{"compound": "polar orthorhombic (Pca21) Hf0.5Zr0.5O2 with Lu on 6.25% of the cation sites and compensating vacancies on 1.56% of the O sites", "system": "clamped to the polar phase's (001) plane at -2% biaxial strain, in its own lowest orientation, one quasi-random Hf15Zr15Lu2O63 cell", "method": "r2SCAN+rVV10", "average effective coordination number of O": 3.4, "mean bond length at O sites [Å]": 2.136}
{"compound": "zinc blende BP", "system": "Cl at an interstitial site, charge state +1", "method": "PBEsol (partly with r2SCAN force constants) + T-matrix", "remark": "not checked against measurements; from a small supercell, whose images affect the defect strongly", "lowest frequency of resonant phonon scattering, identified from phase shifts, sharp or broad [THz]": 2.9}
{"compound": "reaction of PtCl₂(CO)₂ with HBr to form PtBrCl(CO)₂ and HCl in the gas phase", "method": "ωB97M-V//ωB97X-D3(BJ)", "remark": "this method missed its lab check on transition metals' reaction enthalpies", "ΔHr(T = 298 K) [kJ mol⁻¹]": -20.7, "reaction Gibbs free energy (T = 100 °C, p = 1 bar) [kJ mol⁻¹]": -22.0, "reaction Gibbs free energy (T = 200 °C, p = 1 bar) [kJ mol⁻¹]": -22.2, "reaction Gibbs free energy (T = 300 °C, p = 1 bar) [kJ mol⁻¹]": -22.3, "reaction Gibbs free energy (T = 400 °C, p = 1 bar) [kJ mol⁻¹]": -22.5}
{"compound": "amorphous In-Ga-Zn-O (In:Ga:Zn = 2:1:3)", "system": "O atom (neighbours Ga at 1.87 Å (which has 4 O), Ga at 1.92 Å (4 O), Zn at 2.00 Å (4 O); 1.8 Å from the defect) at an O vacancy (charge +2; the missing O was bonded to 1 In, 1 Ga and 2 Zn; nearest metals Zn at 2.2 Å, Ga at 2.3 Å, Zn at 2.4 Å, In at 2.6 Å and Zn at 3.4 Å)", "method": "r2SCAN with half a core hole", "remark": "such values missed their lab check; a learned potential made the glass", "E_onset(with defect) − E_onset(without defect) for the same atom's O K-edge absorption [eV]": -0.03, "centre-of-gravity shift of the O K-edge absorption spectrum with respect to the same atom in the defect-free cell [eV]": -0.42}